DFT results

crystal  symmetry  case  theory  T_N from exchange constants fitted to spin-configuration energies [K]
monoclinic PbBiCuFe2S6  Cm  transition: Néel  r²SCAN fit to orders, Monte Carlo  674